First-principles data

wurtzite GaN with Be on 12.5% of the cation sites and Hf on 12.5% of the cation sites, stress-free, one quasi-random Ga36Be6Hf6N48 cell, uniform polarization reversal through the layered hexagonal structure by r2SCAN+rVV10 => volume per cation at the transition state 22.35 Å^3, axial ratio c/a at the transition state 1.436, calculated bandgap energy (at the transition state) 1.43 eV
HfO2 (hafnium oxide) (space group Pca21, orthorhombic), Al_Hf–F_O, charge +1, spin 1/2, on the O site with 3 Hf at a mean 2.10 Å, about C1 symmetry, nucleus: O with 1 Al at 1.98 Å, 2 Hf at 2.08 to 2.25 Å and 1 O at 2.26 Å, 2.26 Å from the atom with the most spin by r2SCAN on HSE06 geometries (remark: a lower, rearranged state exists; the electron may be partly the host's own; in a test radical the isotropic part was over 25% off the all-electron value) => ¹⁷O A_iso -67.5 MHz, ¹⁷O anisotropic hfi parameter (A∥ − a)/2 -49.3 MHz
amorphous In-Ga-Zn oxide (In:Ga:Zn = 1:3:6), O atom (bonded to 1 Ga and 3 Zn; 3.14 Å from the defect) at interstitial H (charge -1; as H on metal; nearest metals Zn at 1.6 Å, Zn at 1.8 Å, Zn at 2.6 Å, Ga at 2.9 Å and Ga at 3.4 Å) by DFT (r2SCAN) (remark: such values missed their lab check; a learned potential made the glass; usually not the lowest form at this charge; includes a lasting rearrangement of the glass) => ¹⁷O quadrupole coupling constant (C_Q) -2.92 MHz, EFG asymmetry parameter η 0.88
the reaction Co(CH2CHCH2)(CO)3(g) + 2 SiH3N(CH3)2(g) → CoSi2(s) + 5/2 C2H2(g) + 2 HCN(g) + 3 CO(g) + 8 H2(g) by RPBE//rev-vdW-DF2 (remark: this method missed its lab check, putting depositions too far uphill) => electronic energy change of the reaction, ΔE 10.76 eV, Gibbs free energy of reaction at 200 °C and 1 bar partial pressure of each gas 1.24 eV, Gibbs free energy of reaction at 300 °C and 1 bar partial pressure of each gas -0.40 eV, Gibbs free energy of reaction at 400 °C and 1 bar partial pressure of each gas -2.05 eV